Calculated properties

At the r²SCAN level, the V_Ga-H complex near the interface of Al$_{2}$O$_{3}$ on As-terminated In$_{0.5}$Ga$_{0.5}$As(001) (interface 1 (Al$_{2}$O$_{3}$ on the upper As-terminated In$_{0.5}$Ga$_{0.5}$As(001) face), 5.4 Å into the In$_{0.5}$Ga$_{0.5}$As) (remark: one site in one model; one charge is only metastable; includes a wider rearrangement of the stack; the same calculation in HSE06 missed its lab check) shows a transition level above valence band of In0.5Ga0.5As (+2/+1) of -0.08 eV, a transition level above valence band of In0.5Ga0.5As (+2/0) of -0.06 eV, a transition level above valence band of In0.5Ga0.5As (+1/0) of -0.04 eV and a transition level above valence band of In0.5Ga0.5As (0/-1) of -0.03 eV.